First-principles data

With r2SCAN, we obtain for LaSrSi2 [Amm2] a shear modulus of 38.4 GPa, a Young's modulus of 93.9 GPa, a Poisson ratio of 0.22, a density of 4.41 g/cm³, a hydrostatic bulk modulus of 56.1 GPa and a universal anisotropy index of 0.33.
Calculations on CoMg2Si2 [C2/m] with r2SCAN yield a shear modulus of 56.9 GPa, a Young's modulus of 144 GPa, a Poisson ratio of 0.26, a density of 3.50 g/cm³, a hydrostatic bulk modulus of 100 GPa and a universal anisotropy index of 0.28.
Calculations on La3MgSn12 [P4/mmm] with r2SCAN yield a shear modulus of 15.9 GPa, a Young's modulus of 43.6 GPa, a Poisson ratio of 0.37, a density of 7.14 g/cm³, a hydrostatic bulk modulus of 56.9 GPa and a universal anisotropy index of 0.72.
Calculations on C5H4CuN3O [Pnma] with r2SCAN+rVV10 yield a shear modulus of 5.7 GPa, a Young's modulus of 15.6 GPa, a Poisson ratio of 0.37, a density of 2.11 g/cm³, a hydrostatic bulk modulus of 20.2 GPa and a universal anisotropy index of 0.98.
With r2SCAN+rVV10, we obtain for Ag2GeTe2Se [Cmc2_1] a shear modulus of 12.8 GPa, a Young's modulus of 35.3 GPa, a Poisson ratio of 0.38, a density of 5.98 g/cm³, a hydrostatic bulk modulus of 48.1 GPa and a universal anisotropy index of 0.30.
Calculations on SnCaSr2S4 [P2/m] with r2SCAN+rVV10 yield a shear modulus of 34.6 GPa, a Young's modulus of 86.6 GPa, a Poisson ratio of 0.25, a density of 3.75 g/cm³, a hydrostatic bulk modulus of 58.0 GPa and a universal anisotropy index of 0.88.
Calculations on InY3N [Pm-3m] with r2SCAN yield a shear modulus of 69.8 GPa, a Young's modulus of 167 GPa, a Poisson ratio of 0.20, a density of 5.90 g/cm³, a hydrostatic bulk modulus of 92.1 GPa and a universal anisotropy index of 0.00.
With r2SCAN, we obtain for InRh2Mg [Fm-3m] a shear modulus of 79.7 GPa, a Young's modulus of 204 GPa, a Poisson ratio of 0.28, a density of 9.20 g/cm³, a hydrostatic bulk modulus of 155 GPa and a universal anisotropy index of 0.26.